Computed values

Q: What does transition-state theory on r²SCAN+rVV10 give for S/Ir(100) (single adatom) (remark: this method missed its lab check on barriers)?
A: The single-path hopping rate in the most favorable direction at 25 °C is 0.00029 s⁻¹, the single-path hopping rate in the most favorable direction at 100 °C is 0.50 s⁻¹, the single-path hopping rate in the most favorable direction at 250 °C is 2400 s⁻¹ and the single-path hopping rate in the most favorable direction at 400 °C is 270000 s⁻¹.

Task: estimate the transition-state theory on HSE06//r²SCAN+rVV10 with r²SCAN+rVV10's prefactor result for a single P adatom on bare AlN(10-10) (remark: the same calculation in r2SCAN+rVV10 missed its lab check on barriers; assumes that the spin changes freely along the path).
Answer: single-path hopping rate in the most favorable direction at 25 °C 1e-11 s⁻¹, single-path hopping rate in the most favorable direction at 100 °C 6.3e-07 s⁻¹, single-path hopping rate in the most favorable direction at 250 °C 0.18 s⁻¹ and single-path hopping rate in the most favorable direction at 400 °C 190 s⁻¹

Task: estimate the transition-state theory on r²SCAN+rVV10 result for a single Al adatom on Au(111) under 3% of biaxial tension (remark: not checked against measurements; the adatom is metastable, as it's lower once it enters or rearranges the surface).
Answer: single-path hopping rate in the most favorable direction at 25 °C 2.6e+10 s⁻¹, single-path hopping rate in the most favorable direction at 100 °C 7.7e+10 s⁻¹ and single-path hopping rate in the most favorable direction at 250 °C 2.6e+11 s⁻¹

Task: estimate the transition-state theory on RPBE with rev-vdW-DF2's prefactor result for a single Zn adatom on bare tetragonal W2N(001), of the β-Mo2N type (remark: the same calculation in r2SCAN+rVV10 missed its lab check on barriers; the surface is metastable, as it has a lower form).
Answer: single-path hopping rate in the most favorable direction at 25 °C 1500 s⁻¹, single-path hopping rate in the most favorable direction at 100 °C 160000 s⁻¹, single-path hopping rate in the most favorable direction at 250 °C 3.5e+07 s⁻¹ and single-path hopping rate in the most favorable direction at 400 °C 6.8e+08 s⁻¹

Q: What does transition-state theory on HSE06//r²SCAN+rVV10 with r²SCAN+rVV10's prefactor give for the V adatom on single-layer 1T-ZrS$_{2}$ (remark: the same calculation in r2SCAN+rVV10 missed its lab check on barriers; the program warned about an electronic state; may depend on the cell and k-mesh; assumes that the spin changes freely along the path)?
A: The single-path hopping rate in the most favorable direction at 25 °C is 7.5 s⁻¹, the single-path hopping rate in the most favorable direction at 100 °C is 1800 s⁻¹, the single-path hopping rate in the most favorable direction at 250 °C is 960000 s⁻¹ and the single-path hopping rate in the most favorable direction at 400 °C is 3.1e+07 s⁻¹.

Task: estimate the transition-state theory on PBEsol result for isolated Ag(ads) on biaxially strained Rh(111) (ε = −3%, compressive) (remark: not checked against measurements).
Answer: single-path hopping rate in the most favorable direction at 25 °C 6e+10 s⁻¹

Q: What does transition-state theory on rev-vdW-DF2 give for a single Sn adatom on the adsorbate-free Ti-terminated TiN(111) face (remark: the same calculation in r2SCAN+rVV10 missed its lab check on barriers; the program warned about an electronic state; only a scale, as the barrier is under 3 kT)?
A: The single-path hopping rate in the most favorable direction at 250 °C is 1e+11 s⁻¹ and the single-path hopping rate in the most favorable direction at 400 °C is 1.9e+11 s⁻¹.

Q: What does transition-state theory on RPBE with r²SCAN+rVV10's prefactor give for an isolated Co atom adsorbed on Ru(0001) covered by two pseudomorphic Ir overlayers (remark: not checked against measurements; the added element's arrangement is assumed)?
A: The single-path hopping rate in the most favorable direction at 25 °C is 1.9e+08 s⁻¹, the single-path hopping rate in the most favorable direction at 100 °C is 1.3e+09 s⁻¹, the single-path hopping rate in the most favorable direction at 250 °C is 1.1e+10 s⁻¹ and the single-path hopping rate in the most favorable direction at 400 °C is 3.6e+10 s⁻¹.